We ran HSE06 on Mg3Au [P6_3cm] (crystal structure from r2SCAN) and found that its resistivity–mean free path product for transport along a, constant-λ approximation is 14.4 ×10⁻¹⁶ Ω m², its ρλ along the c axis at constant λ is 20.2 ×10⁻¹⁶ Ω m² and its resistivity-mean free path product ρλ in the constant-λ approximation (from the orientationally averaged conductivity) is 15.9 ×10⁻¹⁶ Ω m². When LaPd [Cmcm] (r2SCAN-relaxed structure, a < c < b) is calculated with r2SCAN+SOC, the resistivity–mean free path product for transport along a, constant-λ approximation is 13.0 ×10⁻¹⁶ Ω m², the ρ₀λ product along b (constant mean free path approximation) is 17.1 ×10⁻¹⁶ Ω m², the ρλ along the c axis at constant λ is 9.35 ×10⁻¹⁶ Ω m² and the resistivity-mean free path product ρλ in the constant-λ approximation (from the orientationally averaged conductivity) is 12.4 ×10⁻¹⁶ Ω m². We ran PBEsol on RbHg2 [Imma] (relaxed using the r2SCAN functional, a the shortest axis and c the longest) and found that its resistivity–mean free path product for transport along a, constant-λ approximation is 18.9 ×10⁻¹⁶ Ω m², its ρ₀λ product along b (constant mean free path approximation) is 20.4 ×10⁻¹⁶ Ω m², its ρλ along the c axis at constant λ is 26.6 ×10⁻¹⁶ Ω m² and its resistivity-mean free path product ρλ in the constant-λ approximation (from the orientationally averaged conductivity) is 21.5 ×10⁻¹⁶ Ω m². We ran RPBE on HfBe2 [P6/mmm] (remark: not checked against measurements; the lattice has imaginary phonons at 295 K in one or more functionals) and found that its resistivity–mean free path product for transport along a, constant-λ approximation is 10.8 ×10⁻¹⁶ Ω m², its ρλ along the c axis at constant λ is 7.13 ×10⁻¹⁶ Ω m² and its directionally averaged resistivity–mean free path product, constant-λ approximation is 9.23 ×10⁻¹⁶ Ω m². When V2AlC MAX phase [P6_3/mmc] (crystal structure from r2SCAN) is calculated with LAK, the resistivity–mean free path product for transport along a, constant-λ approximation is 8.79 ×10⁻¹⁶ Ω m², the ρλ along the c axis at constant λ is 31.4 ×10⁻¹⁶ Ω m² and the resistivity-mean free path product ρλ in the constant-λ approximation (from the orientationally averaged conductivity) is 11.6 ×10⁻¹⁶ Ω m². When Lu3Os [Pnma] (r2SCAN cell and atomic positions, with b > a > c) is calculated with HSE06, the resistivity–mean free path product for transport along a, constant-λ approximation is 42.4 ×10⁻¹⁶ Ω m², the ρ₀λ product along b (constant mean free path approximation) is 28.8 ×10⁻¹⁶ Ω m², the ρλ along the c axis at constant λ is 38.8 ×10⁻¹⁶ Ω m² and the resistivity-mean free path product ρλ in the constant-λ approximation (from the orientationally averaged conductivity) is 35.7 ×10⁻¹⁶ Ω m². When VIr3 [Pm-3m] is calculated with TASK (remark: not checked against measurements), the ρ₀λ product (constant mean free path approximation) is 10.7 ×10⁻¹⁶ Ω m². When Ti8C5 [R-3m] (crystal structure from r2SCAN) is calculated with HSE06, the resistivity–mean free path product for transport along a, constant-λ approximation is 33.4 ×10⁻¹⁶ Ω m², the ρλ along the c axis at constant λ is 39.2 ×10⁻¹⁶ Ω m² and the resistivity-mean free path product ρλ in the constant-λ approximation (from the orientationally averaged conductivity) is 35.2 ×10⁻¹⁶ Ω m². We ran HSE06 on KCu4Sb2 [R-3m] (crystal structure from r2SCAN) and found that its resistivity–mean free path product for transport along a, constant-λ approximation is 15.9 ×10⁻¹⁶ Ω m², its ρλ along the c axis at constant λ is 5920 ×10⁻¹⁶ Ω m² and its resistivity-mean free path product ρλ in the constant-λ approximation (from the orientationally averaged conductivity) is 23.9 ×10⁻¹⁶ Ω m². We ran PBEsol on Sc3Cu4Ge4 [Immm] (relaxed using the r2SCAN functional, a the shortest axis and c the longest) and found that its resistivity–mean free path product for transport along a, constant-λ approximation is 22.5 ×10⁻¹⁶ Ω m², its ρ₀λ product along b (constant mean free path approximation) is 26.2 ×10⁻¹⁶ Ω m², its ρλ along the c axis at constant λ is 47.2 ×10⁻¹⁶ Ω m² and its resistivity-mean free path product ρλ in the constant-λ approximation (from the orientationally averaged conductivity) is 28.9 ×10⁻¹⁶ Ω m². When LiNi2Si [Fm-3m] (crystal structure from r2SCAN) is calculated with HSE06, the ρ₀λ product (constant mean free path approximation) is 6.35 ×10⁻¹⁶ Ω m². We ran LAK on CrB-type SrGe [Cmcm] (r2SCAN cell and atomic positions, with b > a > c) and found that its resistivity–mean free path product for transport along a, constant-λ approximation is 49.9 ×10⁻¹⁶ Ω m², its ρ₀λ product along b (constant mean free path approximation) is 111 ×10⁻¹⁶ Ω m², its ρλ along the c axis at constant λ is 30.4 ×10⁻¹⁶ Ω m² and its resistivity-mean free path product ρλ in the constant-λ approximation (from the orientationally averaged conductivity) is 48.4 ×10⁻¹⁶ Ω m². We ran HSE06 on SrAlSi [P-6m2] (crystal structure from r2SCAN) and found that its resistivity–mean free path product for transport along a, constant-λ approximation is 17.6 ×10⁻¹⁶ Ω m², its ρλ along the c axis at constant λ is 26.9 ×10⁻¹⁶ Ω m² and its resistivity-mean free path product ρλ in the constant-λ approximation (from the orientationally averaged conductivity) is 19.9 ×10⁻¹⁶ Ω m². When Sc5Si3 [P6_3/mcm] (crystal structure from r2SCAN) is calculated with HSE06, the resistivity–mean free path product for transport along a, constant-λ approximation is 35.7 ×10⁻¹⁶ Ω m², the ρλ along the c axis at constant λ is 28.9 ×10⁻¹⁶ Ω m² and the resistivity-mean free path product ρλ in the constant-λ approximation (from the orientationally averaged conductivity) is 33.1 ×10⁻¹⁶ Ω m². When D019 MoRh3 is calculated with TASK (remark: not checked against measurements), the resistivity–mean free path product for transport along a, constant-λ approximation is 9.63 ×10⁻¹⁶ Ω m², the ρλ along the c axis at constant λ is 7.61 ×10⁻¹⁶ Ω m² and the directionally averaged resistivity–mean free path product, constant-λ approximation is 8.85 ×10⁻¹⁶ Ω m². We ran r2SCAN+SOC on LaRh6Ge4 [P-6m2] (crystal structure from r2SCAN) and found that its resistivity–mean free path product for transport along a, constant-λ approximation is 25.6 ×10⁻¹⁶ Ω m², its ρλ along the c axis at constant λ is 17.9 ×10⁻¹⁶ Ω m² and its resistivity-mean free path product ρλ in the constant-λ approximation (from the orientationally averaged conductivity) is 22.3 ×10⁻¹⁶ Ω m².